First-principles data

Calculations on PbCdSn$_{2}$Se$_{4}$ in Pmmm, No. 47 with DFT-LDA yield a volume of 25.0 Å³/atom.